Computed values

| crystal | symmetry | system | functional | remark | ΔE_sub [eV] |
|---|---|---|---|---|---|
| La2Cu3GaGe4 | P-4m2 | In substituting for Ge (site 1 of 3), 1 in 16 | HSE06 hybrid DFT | - | 0.29 |
| Al6Ge5 | R-3c | Sb substituting for Ge (6-fold site), 1 in 30 | PBEsol+D3(BJ) | doubtful: it includes the strain energy of another functional's geometry | 0.62 |
| Ca2SiS4 | Fddd | Ag substituting for Ca, 1 in 8 | HSE06 hybrid DFT | - | 5.35 |
| Hf4ZnInC2 | P-6m2, no. 187 | Ge(In), 1/4 substitution | rev-vdW-DF2 | doubtful: it includes the strain energy of another functional's geometry | -0.34 |
| Zr5S8 | R-3m | Cl substituting for S (4-fold site), 1 in 32 | SevenNet-0 (machine-learned potential) | - | 0.32 |
| Sr2CuO3 | Immm, no. 71 | Mg(Cu), 1/5 substitution | PET-MAD-S 1.6 (machine-learned potential) | - | -2.69 |
| Pd3As | P1, no. 1 | Si(As), 1/8 substitution | DFT (PBEsol) | - | -1.05 |
| Pt3Au | Pm-3m, no. 221 | Cu(Au), 1/8 substitution | MACE-MPA-0 (machine-learned potential) | - | -0.60 |
| Pb3Sn3S4Se2 | P-1 | Ga substituting for Sn (next to 3 S and 3 Se), 1 in 9 | DFT-LDA | doubtful: it includes the strain energy of another functional's geometry | 1.18 |
| Mg2ZnO3 | P-3m1, no. 164 | Bi(Zn), 1/4 substitution | PET-OMat-S (machine-learned potential) | - | 4.26 |
| ScFeGe | I4/mmm, no. 139 | Zn(Ge), 1/10 substitution | SevenNet-0 (machine-learned potential) | doubtful: it relaxed to a cell whose proportions differ from the given one's by over 8% | 0.99 |
| ordered PbS0.375Se0.5Te0.125 | P4/mmm, no. 123 | Cl(Se) (site 2 of 2), 1/8 substitution | LAK | doubtful: it includes the strain energy of another functional's geometry | -0.32 |
| chalcopyrite ZnSnP2 | I-42d, no. 122 | B(Sn), 1/10 substitution | r2SCAN+SOC | doubtful: it includes the strain energy of another functional's geometry | 1.27 |
| NbMo3SSe7 | P3m1, no. 156 | Cl(S), 1/4 substitution | SCAN+rVV10 | doubtful: it includes the strain energy of another functional's geometry | 0.72 |
| ordered MoS0.75Se0.25Te | P3m1, no. 156 | Br(Te) (site 1 of 4), 1/12 substitution | r2SCAN+rVV10 | - | -0.10 |
| C14 Laves phase ScTc2 | - | Zr(Sc), 1/12 substitution | r2SCAN meta-GGA | - | -0.13 |
| CaLa2SnN | P2/m, no. 10 | P(N), 1/6 substitution | DFT (PBEsol) | - | 1.45 |
| AgIn3P2Te2 | P-4m2, no. 115 | Ge(In) (next to 2 P and 2 Te), 1/12 substitution | r2SCAN+rVV10 | - | 1.49 |
| HfZr2TaSe8 | P2/m, no. 10 | S(Se) (site 3 of 4), 1/16 substitution | PET-OMAD-S (machine-learned potential) | doubtful: it includes the strain energy of another functional's geometry | -0.34 |
| ZrNiCuSi2 | I-4m2, no. 119 | Y(Zr), 1/5 substitution | DFT (PBEsol) | - | -0.09 |
| SbSeCl | - | S(Cl) in a sheet, 1/12 substitution | MS1 | doubtful: it includes the strain energy of another functional's geometry | 1.58 |
| LiHAlPO5 | P-1, no. 2 | Pb(Al) (site 1 of 2), 1/4 substitution | optB86b-vdW | doubtful: it includes the strain energy of another functional's geometry | 7.64 |
| 4H-ZnS | P63mc, no. 186 | Sn(Zn) (site 2 of 2), 1/16 substitution | PET-OMat-S (machine-learned potential) | - | 2.16 |
| ordered Ga0.8Al0.2Sb | F222, no. 22 | Se(Sb) (site 3 of 3), 1/15 substitution | TM | doubtful: it includes the strain energy of another functional's geometry | -0.40 |